DFT results

A sheet of monoclinic BiTeSe<sub>4</sub> (P2/m) (2 monolayers) was studied in r2SCAN+D3(BJ), where its cleavage energy E<sub>cl</sub> equals 0.39 J m-2.